Computed values

Task: estimate the r2SCAN meta-GGA result for a Zn atom (neighbours O at 1.87, 1.89 and 1.97 Å; nearest metal Ga at 2.95 Å; 2.3 Å from the defect) at an O vacancy (charge +2; the missing O was bonded to 1 In, 1 Ga and 1 Zn; nearest metals Zn at 2.3 Å, Zn at 2.8 Å, Ga at 3.0 Å, Ga at 3.0 Å and In at 3.2 Å) in a-InGaZnO4 (cooling rate 3 K/ps) (remark: not checked against measurements; a learned potential made the glass; without the cell's charged background, about 0.2 eV higher per unit of positive charge; with the core hole its sign may differ).
Answer: initial-state Zn 1s core-level binding energy shift relative to the Zn average in the defect-free film 1.29 eV and initial-state Zn 1s core-level binding energy shift relative to the same atom in the defect-free structure 1.01 eV

Q: What does r2SCAN meta-GGA give for a Zn atom (bonded to 4 O; 3.85 Å from the defect) at interstitial H (charge -1; as H on metal; nearest metals Zn at 1.6 Å, Zn at 1.7 Å, Ga at 2.3 Å, Zn at 2.9 Å and Zn at 3.0 Å) in a-InGaZnO (In:Ga:Zn = 1:3:6) (remark: not checked against measurements; a learned potential made the glass; usually not the lowest form at this charge; without the cell's charged background, about 0.2 eV higher per unit of positive charge; with the core hole its sign may differ)?
A: The initial-state Zn 1s core-level binding energy shift relative to the Zn average in the defect-free film is 0.42 eV and the initial-state Zn 1s core-level binding energy shift relative to the same atom in the defect-free structure is 0.03 eV.

Task: estimate the r2SCAN meta-GGA result for a Zn atom (bonded to 4 O; 3.52 Å from the defect) at interstitial H (charge -1; as a hydroxyl; nearest metals Zn at 2.4 Å, Zn at 2.6 Å, Zn at 2.6 Å, Ga at 2.7 Å and In at 2.7 Å) in a-InGaZnO (In:Ga:Zn = 1:1:4) (remark: not checked against measurements; a learned potential made the glass; the structure isn't a minimum in HSE06; it may ionize in a larger cell; metals trap two of the electrons, and in HSE06 such forms are almost never as stable as charge +1; without the cell's charged background, about 0.2 eV higher per unit of positive charge; with the core hole its sign may differ).
Answer: initial-state Zn 1s core-level binding energy shift relative to the Zn average in the defect-free film 0.13 eV and initial-state Zn 1s core-level binding energy shift relative to the same atom in the defect-free structure -0.18 eV

Task: estimate the r2SCAN meta-GGA result for a Zn atom (bonded to 4 O; 3.88 Å from the defect) at interstitial H (charge +1; as a hydroxyl; nearest metals Ga at 2.4 Å, Ga at 2.5 Å, Zn at 2.8 Å, Zn at 2.9 Å and Zn at 3.3 Å) in amorphous Ga-Zn oxide (Ga:Zn = 2:1) (remark: not checked against measurements; a learned potential made the glass; includes a lasting rearrangement of the glass; without the cell's charged background, about 0.2 eV higher per unit of positive charge; with the core hole its sign may differ).
Answer: initial-state Zn 1s core-level binding energy shift relative to the Zn average in the defect-free film 0.25 eV and initial-state Zn 1s core-level binding energy shift relative to the same atom in the defect-free structure 0.32 eV

Task: estimate the r2SCAN meta-GGA result for a Zn atom (neighbours O at 1.90, 1.96, 1.99 and 2.02 Å; nearest metal Zn at 2.83 Å) in a-InGaZnO (In:Ga:Zn = 2:1:3) (defect-free, melt-quenched sample 2) (remark: not checked against measurements; a learned potential made the glass).
Answer: initial-state Zn 1s core-level binding energy shift relative to the Zn average in the defect-free film 0.12 eV

Q: What does r2SCAN meta-GGA give for a Zn atom (bonded to 4 O; 3.73 Å from the defect) at an O vacancy holding one H (charge +1; as H on metal; the missing O was bonded to 2 In and 1 Zn; nearest metals Zn at 1.8 Å, In at 2.1 Å, Zn at 2.7 Å, In at 2.7 Å and Zn at 2.9 Å) in non-crystalline In-Zn oxide of metal composition In:Zn = 1:3 (remark: not checked against measurements; a learned potential made the glass; includes a lasting rearrangement of the glass; without the cell's charged background, about 0.2 eV higher per unit of positive charge; with the core hole its sign may differ)?
A: The initial-state Zn 1s core-level binding energy shift relative to the Zn average in the defect-free film is 0.24 eV and the initial-state Zn 1s core-level binding energy shift relative to the same atom in the defect-free structure is -0.07 eV.

Task: estimate the r2SCAN meta-GGA result for a Zn atom (bonded to 4 O; to 5 O without the defect; 3.99 Å from the defect) at interstitial H (charge -1; as H on metal; nearest metals Zn at 1.9 Å, In at 2.0 Å, In at 2.2 Å, Zn at 3.2 Å and Ga at 3.3 Å) in a-InGaZnO (In:Ga:Zn = 5:1:6) (remark: not checked against measurements; a learned potential made the glass; usually not the lowest form at this charge; without the cell's charged background, about 0.2 eV higher per unit of positive charge; with the core hole its sign may differ).
Answer: initial-state Zn 1s core-level binding energy shift relative to the Zn average in the defect-free film -0.02 eV and initial-state Zn 1s core-level binding energy shift relative to the same atom in the defect-free structure -0.14 eV

Task: estimate the r2SCAN meta-GGA result for a Zn atom (bonded to 3 O; to 4 O without the defect; 3.43 Å from the defect) at an O vacancy holding one H (charge -1; as H on metal; the missing O was bonded to 4 Zn; nearest metals Zn at 1.8 Å, Zn at 1.9 Å, Zn at 2.2 Å, Zn at 2.8 Å and Zn at 3.4 Å) in non-crystalline In-Zn oxide of metal composition In:Zn = 1:5 (remark: not checked against measurements; a learned potential made the glass; it may ionize in a larger cell; metals trap two of the electrons, and in HSE06 such forms are almost never as stable as charge +1; without the cell's charged background, about 0.2 eV higher per unit of positive charge; with the core hole its sign may differ).
Answer: initial-state Zn 1s core-level binding energy shift relative to the Zn average in the defect-free film 1.03 eV and initial-state Zn 1s core-level binding energy shift relative to the same atom in the defect-free structure 0.75 eV

Q: What does r2SCAN meta-GGA give for a Zn atom (bonded to 4 O; 2.56 Å from the defect) at interstitial H (charge -1; as a hydroxyl; nearest metals Zn at 2.6 Å, In at 2.6 Å, Zn at 3.0 Å, In at 3.0 Å and In at 3.2 Å) in amorphous In-Ga-Zn oxide (In:Ga:Zn = 5:1:3) (remark: not checked against measurements; a learned potential made the glass; it may ionize in a larger cell; metals trap two of the electrons, and in HSE06 such forms are almost never as stable as charge +1; includes a lasting rearrangement of the glass; without the cell's charged background, about 0.2 eV higher per unit of positive charge; with the core hole its sign may differ)?
A: The initial-state Zn 1s core-level binding energy shift relative to the Zn average in the defect-free film is -0.23 eV and the initial-state Zn 1s core-level binding energy shift relative to the same atom in the defect-free structure is -0.06 eV.

Q: What does r2SCAN meta-GGA give for a Zn atom (bonded to 4 O; 3.69 Å from the defect) at interstitial H (charge -1; as a hydroxyl; nearest metals In at 2.6 Å, In at 2.6 Å, In at 2.8 Å, Zn at 3.1 Å and In at 3.2 Å) in a-InGaZnO (In:Ga:Zn = 2:2:1) (remark: not checked against measurements; a learned potential made the glass; metals trap two of the electrons, and in HSE06 such forms are almost never as stable as charge +1; includes a lasting rearrangement of the glass; without the cell's charged background, about 0.2 eV higher per unit of positive charge; with the core hole its sign may differ)?
A: The initial-state Zn 1s core-level binding energy shift relative to the Zn average in the defect-free film is -0.11 eV and the initial-state Zn 1s core-level binding energy shift relative to the same atom in the defect-free structure is -0.01 eV.

Q: What does r2SCAN meta-GGA give for a Zn atom (bonded to 5 O; 2.34 Å from the defect) at interstitial H (charge +1; as a hydroxyl; nearest metals Zn at 2.3 Å, Zn at 2.3 Å, In at 2.6 Å, Ga at 2.8 Å and In at 3.0 Å) in a-InGaZnO (In:Ga:Zn = 2:1:1) (remark: not checked against measurements; a learned potential made the glass; without the cell's charged background, about 0.2 eV higher per unit of positive charge; with the core hole its sign may differ)?
A: The initial-state Zn 1s core-level binding energy shift relative to the Zn average in the defect-free film is 0.18 eV and the initial-state Zn 1s core-level binding energy shift relative to the same atom in the defect-free structure is 0.01 eV.

Q: What does r2SCAN meta-GGA give for a Zn atom (bonded to 4 O; 3.35 Å from the defect) at an O vacancy (charge +2; the missing O was bonded to 2 In and 2 Zn; nearest metals In at 2.2 Å, Zn at 2.3 Å, Zn at 2.4 Å, In at 2.6 Å and Zn at 3.4 Å) in non-crystalline In-Zn oxide of metal composition In:Zn = 1:2 (remark: not checked against measurements; a learned potential made the glass; includes a lasting rearrangement of the glass; without the cell's charged background, about 0.2 eV higher per unit of positive charge; with the core hole its sign may differ)?
A: The initial-state Zn 1s core-level binding energy shift relative to the Zn average in the defect-free film is -0.09 eV and the initial-state Zn 1s core-level binding energy shift relative to the same atom in the defect-free structure is 0.32 eV.

Task: estimate the r2SCAN meta-GGA result for a Zn atom (neighbours O at 1.92, 1.97 and 1.98 Å; H at 1.68 Å; nearest metal Ga at 3.04 Å; 1.68 Å from the defect) at interstitial H (charge -1; as H on metal; nearest metals Zn at 1.7 Å, In at 2.0 Å, In at 2.6 Å, Zn at 3.0 Å and Ga at 3.1 Å) in a-InGaZnO (In:Ga:Zn = 1:2:1) (remark: not checked against measurements; a learned potential made the glass; usually not the lowest form at this charge; without the cell's charged background, about 0.2 eV higher per unit of positive charge; with the core hole its sign may differ).
Answer: initial-state Zn 1s core-level binding energy shift relative to the Zn average in the defect-free film 0.44 eV and initial-state Zn 1s core-level binding energy shift relative to the same atom in the defect-free structure 0.44 eV

Q: What does r2SCAN meta-GGA give for a Zn atom (neighbours O at 1.93, 1.95 and 2.04 Å; H at 1.63 Å; nearest metal Zn at 2.88 Å; 1.63 Å from the defect) at an O vacancy holding one H (charge -1; as H on metal; the missing O was bonded to 2 In, 1 Ga and 1 Zn; nearest metals Zn at 1.9 Å, Ga at 2.0 Å, In at 2.1 Å, In at 2.4 Å and Ga at 3.4 Å) in a-InGaZnO (In:Ga:Zn = 3:1:2) (remark: not checked against measurements; a learned potential made the glass; it may ionize in a larger cell; metals trap two of the electrons, and in HSE06 such forms are almost never as stable as charge +1; without the cell's charged background, about 0.2 eV higher per unit of positive charge; with the core hole its sign may differ)?
A: The initial-state Zn 1s core-level binding energy shift relative to the Zn average in the defect-free film is 0.84 eV and the initial-state Zn 1s core-level binding energy shift relative to the same atom in the defect-free structure is 0.42 eV.

Task: estimate the r2SCAN meta-GGA result for a Zn atom (bonded to 4 O; 3.53 Å from the defect) at an O vacancy (charge 0; the missing O was bonded to 2 In and 1 Zn; nearest metals Zn at 1.7 Å, In at 1.7 Å, In at 2.1 Å, In at 3.2 Å and In at 3.4 Å) in amorphous In-Zn oxide (In:Zn = 1:1) (remark: not checked against measurements; a learned potential made the glass; with the core hole its sign may differ).
Answer: initial-state Zn 1s core-level binding energy shift relative to the Zn average in the defect-free film 0.25 eV and initial-state Zn 1s core-level binding energy shift relative to the same atom in the defect-free structure 0.07 eV

Q: What does r2SCAN meta-GGA give for a Zn atom (bonded to 4 O; 3.95 Å from the defect) at an O vacancy holding one H (charge +1; as H on metal; the missing O was bonded to 2 In and 1 Ga; nearest metals Ga at 1.7 Å, In at 2.1 Å, In at 3.3 Å, In at 3.5 Å and Ga at 3.6 Å) in a-InGaZnO (In:Ga:Zn = 2:3:1) (remark: not checked against measurements; a learned potential made the glass; without the cell's charged background, about 0.2 eV higher per unit of positive charge; with the core hole its sign may differ)?
A: The initial-state Zn 1s core-level binding energy shift relative to the Zn average in the defect-free film is 0.22 eV and the initial-state Zn 1s core-level binding energy shift relative to the same atom in the defect-free structure is 0.01 eV.